Computed values

Compound	Space group	Functional	Volume [Å³ per atom]
Na2YScSeS3	R3m	r2SCAN	22
W2CoNi4	C2/m	r2SCAN	12
Ag2Sc3AsTe4	#166	r2SCAN+rVV10	27
Se5S	#13	r2SCAN+rVV10	28
NiIn2O4	P4122	r2SCANh	12
Tl2Sb2O(AsO4)2	#14	r2SCAN	19
CsFe2As2	#139	r2SCAN	24
La2NiI	#194	PBEsol	30